First-principles data

Within HSE06, Nb1 O8 Sc2 Ta1 (space group No. 2) (remark: doubtful: the cell and its end members may not have kept one structure) is found to have a formation energy referenced to the P21/c phases of ScTaO4 and ScNbO4 of 0.152 meV per atom.